Computed values

[r2SCAN+rVV10 with HSE06 band edges] Pm-3m RuAl(100) on F-43m ThNiSn(100) (remark: this method failed a lab check: a barrier's change between two metals on one substrate): electron barrier = 0.08 eV, hole barrier = 0.15 eV
[r2SCAN+rVV10 with HSE06 band edges] film of I4/mmm MoSi₂(110) on P6₃mc ZnS(0001)A [4H polytype] (remark: this method failed a lab check: a barrier's change between two metals on one substrate): electron barrier = 2.24 eV, hole barrier = 1.20 eV